Relaxed structures from a DFT study of these cases:
- an O vacancy with added H near the interface of SiO2 on Si(001)
- an O vacancy near the interface of SiO2 on Si(001)

They can include metastable forms and reference structures, such as a clean host or a free molecule. Learned potentials proposed many of the starting structures, and made any amorphous part.

A periodic cell (H7O85Si166, charge +1), relaxed in r2SCAN:
258
Lattice="12.1738 0 0 0 12.1738 0 -0.3008 0.1299 29.8115" pbc="T T T"
O 5.987 6.064 0.102
Si 9.368 11.264 0.079
O 3.821 1.389 0.201
Si 2.472 8.956 0.399
Si 2.265 0.939 0.524
O 10.43 10.109 0.462
Si 4.5 5.552 0.646
Si 11.735 7.687 0.621
Si 7.127 10.566 0.613
Si 5.297 1.919 0.697
Si 11.923 3.912 0.73
Si 7.475 6.618 0.664
Si 9.573 3.294 0.883
O 9.877 0.327 0.975
Si 2.329 10.989 1.669
Si 3.531 7.343 1.821
Si 6.124 0.073 1.917
Si 1.127 2.435 1.949
Si 7.217 8.59 1.923
Si 10.915 9.443 1.906
Si 8.429 4.968 2.033
Si 12.113 5.875 1.974
Si 4.834 3.731 2.074
Si 9.67 1.396 2.2
Si 4.183 11.551 3.139
Si 5.342 8.003 3.237
Si 0.526 10.411 3.156
Si 2.933 3.131 3.318
Si 1.779 6.634 3.256
Si 9.054 9.086 3.321
Si 7.82 0.678 3.424
Si 11.592 1.769 3.438
Si 6.661 4.276 3.408
Si 10.266 5.546 3.386
Si 1.135 8.54 4.54
Si 3.56 1.207 4.56
Si 6.008 6.17 4.64
Si 4.76 9.792 4.626
Si 10.896 3.664 4.689
Si 2.379 4.908 4.723
Si 8.454 10.95 4.662
Si -0.037 12.098 4.718
Si 7.223 2.469 4.783
Si 9.666 7.335 4.756
Si 1.795 0.589 6.015
Si 5.35 1.816 6.015
Si 0.54 4.283 6.05
Si 4.219 5.514 6.04
Si 11.536 7.952 6.021
Si 2.94 9.138 5.974
Si 6.607 10.352 6.005
Si 10.274 11.537 6.042
Si 9.086 3.052 6.074
Si 7.818 6.719 6.059
Si 9.681 1.205 7.396
Si 1.165 2.428 7.374
Si 4.799 3.657 7.378
Si 8.452 4.88 7.41
Si -0.06 6.11 7.394
Si 3.574 7.333 7.383
Si 7.217 8.543 7.407
Si 10.892 9.738 7.418
Si 2.371 10.948 7.385
Si 5.998 12.174 7.376
Si 7.834 0.605 8.733
Si 11.51 1.821 8.741
Si 2.987 3.047 8.743
Si 6.63 4.236 8.754
Si 10.288 5.491 8.758
Si 1.763 6.691 8.759
Si 5.4 7.918 8.765
Si 9.056 9.123 8.772
Si 0.543 10.371 8.761
Si 4.189 11.551 8.754
Si 3.595 1.222 10.111
Si 7.244 2.414 10.122
Si 10.903 3.644 10.109
Si 2.382 4.851 10.121
Si 6.008 6.061 10.109
Si 9.655 7.284 10.136
Si 1.137 8.524 10.095
Si 4.807 9.745 10.125
Si 8.449 10.971 10.108
Si -0.062 12.199 10.129
Si 2.965 9.115 11.441
Si 1.767 0.642 11.484
Si 5.427 1.795 11.492
Si 9.076 3.03 11.476
Si 0.57 4.206 11.481
Si 4.205 5.444 11.496
Si 7.825 6.65 11.492
Si 11.493 7.912 11.466
Si 6.635 10.363 11.481
Si 10.271 11.591 11.473
Si -0.025 6.053 12.773
Si 3.596 7.305 12.807
Si 7.225 8.511 12.8
Si 10.853 9.751 12.803
Si 2.368 10.955 12.762
Si 9.691 1.237 12.876
Si 1.166 2.417 12.945
Si 4.802 3.599 12.87
Si 8.422 4.807 12.869
Si 6.055 12.171 12.891
Si 10.325 5.458 14.098
Si 0.538 10.363 14.089
Si 4.167 11.52 14.149
Si 1.79 6.648 14.151
Si 5.404 7.95 14.167
Si 9.015 9.152 14.162
Si 7.898 0.648 14.28
Si 11.495 1.781 14.318
Si 3.032 2.972 14.319
Si 6.585 4.186 14.279
Si 9.733 7.292 15.399
Si 1.185 8.525 15.382
Si 5.992 6.129 15.491
Si 10.806 3.7 15.587
Si 2.498 4.914 15.605
Si 4.821 9.756 15.564
Si 8.453 10.955 15.612
Si -0.081 12.043 15.623
Si 3.578 1.049 15.65
Si 7.127 2.357 15.77
Si 0.673 3.994 16.729
Si 7.95 6.575 16.674
Si 11.507 8.089 16.693
Si 2.881 9.27 16.79
Si 8.822 3.538 16.918
Si 6.436 10.914 16.864
Si 10.426 11.008 16.946
Si 1.854 12.207 16.949
Si 5.487 1.077 17.048
Si 4.33 5.507 17.028
O 8.274 5.059 17.221
O 1.054 2.493 17.369
O 10.952 9.482 17.381
O 2.362 10.697 17.367
H 4.814 4.249 17.671
O -0.061 6.984 17.779
O 7.856 7.664 17.889
O 3.072 8.3 18.108
H 10.218 11.746 18.218
H 1.619 0.51 18.337
O 6.797 10.146 18.285
O 9.206 3.085 18.453
O 0.792 4.506 18.48
Si 4.144 7.216 18.669
Si 1.451 2.788 18.925
O 10.475 5.395 18.941
Si -0.172 5.872 18.924
Si 7.009 8.641 18.855
O 5.538 7.983 18.99
Si 4.42 1.577 19.186
O 3.031 2.573 19.164
Si 9.556 4.21 19.576
O 4.007 0.116 19.783
O 0.547 2.26 20.136
O 3.642 6.686 20.142
O 5.466 2.287 20.207
O 7.838 8.759 20.236
O 8.283 4.847 20.294
O 0.461 6.348 20.281
O 10.503 3.519 20.651
H 2.011 11.045 20.697
O 5.984 5.782 20.867
O 10.519 0.931 21.032
O 7.882 1.43 20.987
Si 11.397 2.29 21.126
H 2.375 8.031 21.134
O 8.714 11.137 21.058
Si 3.332 11.536 21.084
Si 4.619 6.426 21.436
Si 6.478 2.079 21.467
Si 7.235 5.003 21.508
Si 8.114 9.704 21.527
Si 9.043 0.453 21.569
O 4.227 10.304 21.644
Si 0.542 6.983 21.766
O 1.718 8.083 21.835
O 6.788 3.549 22.067
O 11.308 7.678 22.097
O 4.937 7.835 22.142
O 3.22 0.478 22.251
O 6.705 9.865 22.286
O 3.927 5.342 22.406
O 9.189 9.081 22.541
O 5.782 1.129 22.588
O 11.778 2.672 22.648
Si 5.19 9.379 22.556
O 0.779 5.701 22.715
O 7.792 5.881 22.744
O 9.009 0.545 23.184
Si 4.28 1.213 23.224
O 3.886 2.773 23.191
O 9.992 4.629 23.198
Si 10.373 8.276 23.265
Si 3.849 4.305 23.65
Si 10.989 3.516 23.814
Si 8.95 5.679 23.863
O 9.712 7.076 24.133
O 4.954 9.513 24.161
Si 1.045 5.311 24.255
O 11.284 9.179 24.256
O 11.28 0.261 24.432
O 2.44 4.538 24.388
Si 9.813 0.93 24.531
O 4.226 0.501 24.681
O 10.049 2.522 24.661
O -0.101 4.271 24.742
O 5.04 4.571 24.715
O 1.676 12.038 24.954
O 1.048 6.672 25.099
O 4.805 7.113 25.091
O 8.36 5.116 25.245
Si 5.419 8.576 25.412
O 7.045 8.556 25.562
Si 0.198 12.21 25.596
Si 3.063 0.142 25.759
O 9.023 0.439 25.828
Si 4.944 5.706 25.873
Si 11.162 9.431 25.866
O 9.566 9.476 26.096
O 11.905 10.813 26.31
O 0.295 1.378 26.544
Si 1.086 7.42 26.532
O 2.243 8.553 26.493
Si 8.048 9.296 26.61
O 2.893 1.44 26.719
Si 7.736 5.112 26.733
O 6.289 5.833 26.746
O 11.844 8.202 26.691
O 3.28 11.043 26.725
O 3.67 5.367 26.788
O 4.803 9.026 26.843
O 7.425 10.779 26.82
O 7.411 3.602 27.186
Si 3.308 9.513 27.244
Si 8.268 12.118 27.154
Si 1.542 1.982 27.442
O 1.75 3.604 27.585
O 1.374 6.262 27.647
O 7.281 1.076 27.723
O 8.749 5.897 27.729
Si 2.475 5.057 27.826
O 8.149 8.477 27.998
O 9.325 11.747 28.323
Si 7.282 2.545 28.394
Si 8.74 7.167 28.772
O 3.023 9.396 28.834
O 1.265 1.262 28.87
H -0.147 4.272 29.132
O 5.898 2.613 29.246
H 6.026 10.474 29.191
O 8.57 2.828 29.323
O 3.165 5.15 29.288
O 10.268 7.442 29.308
O 0.677 8.463 29.806

A periodic cell (H7O85Si166, charge +1), relaxed in r2SCAN:
258
Lattice="12.1738 0 0 0 12.1738 0 -0.3008 0.1299 29.8115" pbc="T T T"
O 0.985 8.326 0.002
O 5.986 6.081 0.095
Si 9.375 11.252 0.109
O 3.821 1.39 0.21
Si 2.477 8.952 0.414
Si 2.272 0.925 0.546
O 10.432 10.094 0.486
Si 4.497 5.562 0.633
Si 11.746 7.681 0.64
Si 7.128 10.572 0.628
Si 5.302 1.92 0.696
Si 11.922 3.915 0.737
Si 7.474 6.631 0.667
Si 9.572 3.291 0.892
O 9.886 0.317 1
Si 2.333 10.985 1.69
Si 3.532 7.342 1.833
Si 6.124 0.081 1.928
Si 7.215 8.597 1.936
Si 10.921 9.435 1.931
Si 1.127 2.437 1.953
Si 8.426 4.975 2.032
Si 12.115 5.872 1.993
Si 4.833 3.741 2.062
Si 9.671 1.399 2.216
Si 5.338 8.015 3.248
Si 0.524 10.421 3.175
Si 4.184 11.563 3.155
Si 2.932 3.145 3.316
Si 1.777 6.645 3.27
Si 9.051 9.097 3.338
Si 7.815 0.692 3.436
Si 6.653 4.291 3.408
Si 10.257 5.559 3.393
Si 11.59 1.785 3.452
Si 3.554 1.225 4.569
Si 6.002 6.183 4.648
Si 1.133 8.553 4.555
Si 4.759 9.807 4.639
Si 10.883 3.681 4.699
Si 2.374 4.919 4.73
Si 8.448 10.966 4.678
Si -0.044 12.115 4.734
Si 7.212 2.487 4.789
Si 9.659 7.347 4.769
Si 1.786 0.615 6.027
Si 5.339 1.841 6.027
Si 4.21 5.534 6.047
Si 11.528 7.976 6.031
Si 2.937 9.161 5.987
Si 6.6 10.374 6.022
Si 9.069 3.076 6.085
Si 0.528 4.308 6.055
Si 7.807 6.739 6.07
Si 10.263 11.564 6.06
Si 9.665 1.236 7.415
Si 1.147 2.458 7.381
Si 4.782 3.682 7.391
Si 8.433 4.904 7.423
Si -0.07 6.137 7.402
Si 3.571 7.355 7.391
Si 7.208 8.563 7.42
Si 10.882 9.762 7.431
Si 2.362 10.972 7.395
Si 5.987 12.201 7.39
Si 7.814 0.648 8.756
Si 11.494 1.861 8.756
Si 2.963 3.084 8.752
Si 6.604 4.274 8.772
Si 10.273 5.523 8.761
Si 1.755 6.726 8.761
Si 5.392 7.941 8.78
Si 9.044 9.152 8.785
Si 0.533 10.402 8.773
Si 4.175 11.581 8.765
Si -0.074 0.061 10.137
Si 3.567 1.258 10.112
Si 7.217 2.466 10.147
Si 10.895 3.693 10.122
Si 2.368 4.897 10.13
Si 5.99 6.093 10.145
Si 9.634 7.307 10.145
Si 1.124 8.552 10.104
Si 4.79 9.768 10.13
Si 8.433 11.005 10.117
Si 1.748 0.686 11.499
Si 5.375 1.858 11.5
Si 9.06 3.098 11.484
Si 0.562 4.271 11.497
Si 4.17 5.494 11.531
Si 7.815 6.68 11.524
Si 11.476 7.927 11.465
Si 2.948 9.145 11.453
Si 6.613 10.398 11.482
Si 10.257 11.632 11.475
Si -0.044 6.103 12.821
Si 7.192 8.549 12.811
Si 10.826 9.764 12.777
Si 2.345 10.984 12.766
Si 9.682 1.301 12.852
Si 1.171 2.488 12.943
Si 4.76 3.656 12.911
Si 8.434 4.856 12.931
Si 3.545 7.35 12.854
Si 6.005 12.22 12.859
Si 0.501 10.364 14.064
Si 7.85 0.719 14.197
Si 10.348 5.496 14.198
Si 1.738 6.72 14.237
Si 5.37 7.988 14.184
Si 9 9.182 14.15
Si 4.137 11.572 14.152
Si 11.487 1.889 14.273
Si 6.568 4.221 14.297
Si 2.987 3.064 14.387
Si 5.974 6.166 15.502
Si 9.72 7.367 15.463
Si 1.107 8.599 15.494
Si 8.406 11.04 15.492
Si -0.114 12.12 15.469
Si 4.778 9.799 15.57
Si 3.58 1.116 15.659
Si 10.908 3.72 15.686
Si 2.41 4.99 15.717
Si 7.137 2.373 15.752
Si 7.932 6.566 16.689
Si 1.772 0.108 16.827
Si 11.358 8.39 16.816
Si 2.841 9.382 16.843
Si 6.453 10.926 16.794
Si 10.322 11.315 16.818
Si 8.853 3.524 16.903
Si 5.54 1.04 17.014
Si 4.306 5.591 17.04
Si 0.572 4.435 17.09
O 8.227 5.023 17.173
O 10.794 9.82 17.356
O 2.318 10.835 17.382
H 4.759 4.357 17.751
O 7.843 7.603 17.95
H 10.091 12.168 18.012
O 1.23 0.82 18.195
O 11.723 7.578 18.224
O 3.069 8.421 18.172
O 6.898 10.161 18.194
O 1.077 3.431 18.304
O 9.2 3.047 18.453
Si 11.724 6.011 18.524
Si 4.169 7.32 18.659
Si 7.042 8.683 18.837
O 10.249 5.472 18.882
O 5.544 8.099 19.015
Si 1.606 2.11 19.068
Si 4.627 1.341 19.212
O 3.211 2.179 19.251
Si 9.631 4.132 19.571
O 4.357 12.02 19.826
O 3.718 6.725 20.142
O 5.615 2.162 20.203
O 0.227 5.878 20.17
O 7.865 8.834 20.216
O 10.896 3.549 20.419
O 0.816 1.993 20.484
O 8.426 4.601 20.497
H -0.057 4.976 20.471
H 2.146 11.02 20.583
O 6.086 5.727 20.779
H 2.377 7.686 20.765
O 10.555 0.974 21.076
O 7.99 1.514 21.073
O 8.729 11.187 21.127
Si 3.474 11.393 21.061
Si 11.551 2.244 21.165
O 1.549 7.988 21.179
Si 4.73 6.367 21.393
Si 6.536 2.045 21.524
Si 7.259 4.926 21.548
Si 8.134 9.736 21.531
Si 9.102 0.49 21.639
Si 0.471 6.896 21.573
O 4.208 10.098 21.695
O 11.273 7.599 21.965
O 6.701 3.531 22.148
O 3.351 0.354 22.215
O 5.085 7.71 22.199
O 4.019 5.25 22.315
O 6.735 9.846 22.319
O 9.224 9.069 22.501
O 5.871 1.066 22.636
O 0.859 5.723 22.593
Si 5.251 9.272 22.597
O 11.765 2.715 22.692
O 7.756 5.858 22.774
Si 4.347 1.132 23.216
O 3.92 2.686 23.158
O 9.947 4.583 23.179
Si 10.395 8.231 23.186
O 9.06 0.588 23.252
Si 3.902 4.231 23.573
Si 10.992 3.547 23.849
Si 8.939 5.661 23.862
O 9.749 7.039 24.069
Si 1.113 5.338 24.159
O 11.346 9.109 24.161
O 4.995 9.431 24.194
O 2.463 4.494 24.254
O 11.334 0.269 24.427
Si 9.881 0.955 24.589
O 4.269 0.458 24.69
O -0.094 4.397 24.689
O 5.061 4.519 24.668
O 10.128 2.546 24.763
O 1.198 6.708 24.98
O 1.728 11.995 24.953
O 4.805 7.054 25.128
O 8.398 5.122 25.269
Si 5.447 8.504 25.453
O 7.074 8.482 25.586
Si 0.246 12.162 25.583
Si 11.201 9.365 25.777
Si 3.109 12.279 25.768
O 9.107 0.446 25.885
Si 4.954 5.621 25.856
O 9.604 9.409 26.003
O -0.235 10.742 26.239
Si 1.146 7.386 26.456
O 2.281 8.535 26.501
O 0.331 1.311 26.555
O 11.88 8.127 26.588
Si 8.102 9.261 26.582
O 2.924 1.398 26.733
O 3.679 5.234 26.746
O 6.288 5.752 26.744
O 3.334 11.008 26.733
Si 7.756 5.077 26.752
O 7.492 10.751 26.773
O 4.838 8.973 26.882
O 7.461 3.553 27.178
Si 8.306 12.093 27.17
Si 3.346 9.484 27.266
Si 1.568 1.923 27.461
O 1.389 6.198 27.545
O 1.754 3.547 27.608
O 7.297 1.035 27.734
Si 2.483 5.003 27.802
O 8.742 5.876 27.759
O 8.225 8.481 27.987
Si 7.297 2.51 28.397
O 9.342 11.715 28.351
Si 8.758 7.162 28.786
O 1.277 1.206 28.884
O 3.036 9.383 28.851
H -0.148 4.288 29.14
O 5.902 2.593 29.231
H 6.045 10.483 29.193
O 8.571 2.802 29.34
O 3.166 5.177 29.26
O 10.287 7.423 29.322

A periodic cell (H7O85Si166, charge +1), relaxed in r2SCAN:
258
Lattice="12.1738 0 0 0 12.1738 0 -0.3008 0.1299 29.8115" pbc="T T T"
O 0.968 8.316 0.007
O 5.97 6.078 0.088
Si 9.367 11.239 0.125
O 3.809 1.383 0.212
Si 2.461 8.942 0.407
Si 2.261 0.912 0.544
O 10.418 10.074 0.495
Si 4.48 5.553 0.619
Si 11.733 7.667 0.645
Si 7.117 10.568 0.632
Si 5.291 1.914 0.691
Si 11.908 3.909 0.731
Si 7.459 6.627 0.656
Si 9.559 3.28 0.89
O 9.885 0.296 1.025
Si 2.322 10.976 1.689
Si 3.518 7.335 1.824
Si 6.111 0.079 1.928
Si 1.114 2.432 1.946
Si 7.202 8.591 1.933
Si 10.909 9.422 1.939
Si 8.412 4.971 2.024
Si 12.103 5.862 1.996
Si 4.82 3.738 2.055
Si 9.661 1.394 2.222
Si 5.322 8.014 3.242
Si 0.511 10.421 3.175
Si 4.17 11.564 3.153
Si 2.917 3.147 3.309
Si 1.764 6.645 3.267
Si 9.033 9.097 3.34
Si 7.8 0.695 3.438
Si 6.638 4.294 3.402
Si 10.239 5.56 3.389
Si 11.579 1.791 3.454
Si 3.538 1.23 4.565
Si 5.987 6.186 4.644
Si 1.121 8.555 4.553
Si 4.746 9.809 4.636
Si 10.867 3.686 4.699
Si 2.361 4.921 4.726
Si 8.434 10.97 4.678
Si 12.116 12.119 4.732
Si 7.195 2.493 4.787
Si 9.643 7.348 4.768
Si 1.77 0.624 6.024
Si 5.321 1.849 6.025
Si 4.195 5.541 6.043
Si 11.512 7.984 6.027
Si 2.923 9.168 5.984
Si 6.584 10.382 6.021
Si 9.051 3.085 6.083
Si 0.511 4.319 6.052
Si 7.79 6.747 6.068
Si 10.248 11.573 6.059
Si 5.97 0.037 7.388
Si 9.649 1.248 7.413
Si 1.13 2.47 7.377
Si 4.765 3.693 7.389
Si 8.415 4.914 7.422
Si 12.088 6.149 7.4
Si 3.558 7.364 7.388
Si 7.194 8.573 7.419
Si 10.867 9.771 7.429
Si 2.346 10.982 7.391
Si 2.943 3.101 8.748
Si 7.796 0.663 8.752
Si 11.477 1.881 8.754
Si 6.585 4.29 8.771
Si 10.253 5.54 8.759
Si 1.738 6.742 8.757
Si 5.378 7.954 8.779
Si 9.029 9.166 8.784
Si 0.517 10.416 8.77
Si 4.155 11.595 8.761
Si -0.09 0.081 10.13
Si 3.548 1.275 10.106
Si 7.198 2.483 10.142
Si 10.879 3.716 10.122
Si 2.352 4.918 10.127
Si 5.975 6.11 10.149
Si 9.614 7.323 10.147
Si 1.107 8.567 10.101
Si 4.768 9.783 10.125
Si 8.418 11.023 10.112
Si 1.73 0.706 11.494
Si 5.353 1.881 11.493
Si 9.039 3.124 11.478
Si 0.547 4.302 11.497
Si 4.149 5.522 11.53
Si 7.797 6.703 11.535
Si 11.457 7.945 11.463
Si 2.927 9.162 11.453
Si 6.591 10.419 11.47
Si 10.241 11.659 11.469
Si 5.989 0.07 12.845
Si 9.662 1.332 12.844
Si -0.055 6.13 12.833
Si 7.154 8.579 12.81
Si 10.807 9.787 12.764
Si 2.325 11.004 12.761
Si 1.156 2.515 12.933
Si 4.744 3.686 12.9
Si 8.421 4.873 12.94
Si 3.521 7.373 12.866
Si 8.97 9.22 14.123
Si 0.481 10.377 14.055
Si 4.126 11.591 14.136
Si 7.827 0.756 14.184
Si 10.341 5.523 14.213
Si 5.335 8.024 14.201
Si 11.472 1.921 14.26
Si 6.542 4.252 14.296
Si 1.713 6.761 14.266
Si 2.973 3.094 14.374
Si 9.681 7.411 15.43
Si -0.145 12.144 15.433
Si 5.945 6.194 15.504
Si 1.072 8.644 15.532
Si 8.38 11.074 15.47
Si 3.585 1.149 15.625
Si 4.732 9.839 15.593
Si 7.123 2.412 15.745
Si 10.895 3.725 15.714
Si 2.405 5.007 15.73
Si 7.909 6.608 16.673
Si 1.747 0.195 16.756
Si 11.286 8.426 16.807
Si 6.438 10.951 16.784
Si 10.289 11.364 16.796
Si 8.829 3.567 16.913
Si 2.787 9.473 16.896
Si 5.534 1.061 16.998
Si 0.519 4.596 17.084
Si 4.277 5.651 17.054
O 8.24 5.079 17.163
O 10.744 9.87 17.334
O 2.259 10.947 17.421
H 4.718 4.426 17.789
O 7.813 7.65 17.921
O 1.166 1.109 18.007
H 10.067 12.233 17.981
O 11.585 7.617 18.202
O 3.03 8.506 18.219
O 6.891 10.203 18.188
O 9.15 3.076 18.446
O 1.198 3.649 18.607
Si 11.74 6.097 18.673
Si 4.126 7.38 18.676
Si 7.016 8.719 18.826
O 10.296 5.445 18.974
O 5.513 8.15 18.991
Si 4.683 1.284 19.222
Si 1.648 2.079 19.166
O 3.237 2.095 19.322
H 1.19 4.31 19.336
Si 9.645 4.099 19.608
O 4.42 11.958 19.812
O 0.463 6.029 20.037
O 3.724 6.726 20.139
O 5.671 2.109 20.198
O 7.828 8.832 20.207
O 10.834 3.359 20.396
O 0.812 1.883 20.517
O 8.431 4.581 20.518
H 2.211 10.963 20.561
O 6.088 5.707 20.778
H 2.41 7.82 20.946
O 8.042 1.505 21.105
Si 3.534 11.338 21.056
O 10.591 0.832 21.154
Si 11.527 2.15 21.2
O 8.675 11.152 21.163
Si 4.722 6.332 21.389
Si 6.576 2.02 21.538
Si 0.538 6.793 21.507
O 1.618 7.983 21.472
Si 8.144 9.675 21.549
Si 7.259 4.908 21.557
Si 9.104 0.432 21.688
O 4.276 10.055 21.69
O 11.307 7.46 21.931
O 3.394 0.312 22.19
O 6.694 3.511 22.15
O 5.073 7.654 22.23
O 4.011 5.193 22.284
O 9.293 8.994 22.425
O 6.779 9.733 22.399
O 0.883 5.599 22.541
O 5.901 1.034 22.639
Si 5.272 9.209 22.631
O 11.763 2.655 22.706
O 7.748 5.832 22.791
O 3.933 2.645 23.143
Si 10.454 8.144 23.125
Si 4.372 1.096 23.21
O 9.937 4.532 23.174
O 9.031 0.544 23.297
Si 3.906 4.192 23.56
Si 10.996 3.515 23.849
Si 8.951 5.627 23.858
Si 1.123 5.287 24.11
O 9.769 6.999 24.051
O 11.369 9.053 24.113
O 4.976 9.392 24.217
O 2.477 4.443 24.259
O 11.327 0.236 24.423
Si 9.882 0.932 24.61
O 5.074 4.492 24.643
O 4.278 0.422 24.681
O -0.086 4.364 24.679
O 10.134 2.521 24.774
O 1.216 6.666 24.928
O 1.732 11.973 24.925
O 4.798 7.018 25.149
O 8.42 5.098 25.275
Si 5.441 8.467 25.474
O 7.069 8.452 25.59
Si 0.25 12.117 25.564
Si 11.212 9.311 25.723
Si 4.961 5.574 25.85
Si 3.109 12.244 25.751
O 9.125 0.439 25.921
O 9.613 9.374 25.962
O -0.218 10.684 26.198
Si 1.151 7.336 26.404
O 11.882 8.072 26.542
O 2.283 8.489 26.483
O 0.334 1.255 26.552
Si 8.119 9.233 26.56
O 2.925 1.356 26.726
Si 7.766 5.042 26.749
O 3.699 5.16 26.746
O 6.296 5.709 26.737
O 3.323 10.967 26.71
O 7.511 10.723 26.766
O 4.834 8.94 26.902
O 7.473 3.515 27.171
Si 8.307 12.068 27.183
Si 3.332 9.448 27.254
Si 1.567 1.879 27.452
O 1.394 6.15 27.498
O 1.752 3.502 27.61
O 7.282 1 27.748
Si 2.483 4.96 27.783
O 8.738 5.84 27.774
O 8.247 8.458 27.969
Si 7.289 2.482 28.395
O 9.337 11.7 28.37
Si 8.755 7.141 28.779
O 3.008 9.368 28.839
O 1.272 1.171 28.88
H -0.16 4.29 29.137
O 5.891 2.582 29.224
O 3.149 5.165 29.25
H 6.04 10.481 29.192
O 8.557 2.773 29.348
O 10.278 7.399 29.331
